r2SCAN gives Bi migration by the vacancy mechanism in ZrSi2 in Cmcm (on Si's site, paired with a vacancy of Si, axes c < a < b) (remark: this method missed its lab check) a Q at fixed vacancy concentration of 0.68 eV. PBEsol on r2SCAN geometries gives vacancy-mediated migration of Sc in NbN (niobium nitride) in P-6m2 (Nb-site substitutional–vacancy pair, vacancy also on the Nb site) (remark: the same calculation in r2SCAN missed its lab check) a Q at fixed vacancy concentration of 2.67 eV. r2SCAN predicts that Cr migration by the vacancy mechanism in RuAl in Pm-3m (on Ru's site, paired with a vacancy of Ru) (remark: this method missed its lab check; an upper bound) has a Q at fixed vacancy concentration of 2.11 eV.